Calculated properties

Calculations on Bi₄O₇ (bismuth oxide) (P1̄, no. 2) ((100)-plane biaxial strain: -3%) with GGA-PBEsol yield an energy relative to the unstrained cell of 16.88 meV/atom and a mean in-plane stress, positive in tension of -6.125 GPa.